| Crystal | Space group | System | Theory | Remark | Theoretical tensile strength, taken at the first true-stress peak [GPa] |
|---|---|---|---|---|---|
| Re (rhenium) | P6_3/mmc | stretched along [2-1-10], otherwise unconstrained | PBEsol | the same calculation in r2SCAN missed its lab check; in r2SCAN the structure is unstable, or nearly so, even before it's strained; the structure may change to another form before the highest stress; earlier instabilities weren't tested | 23.1 |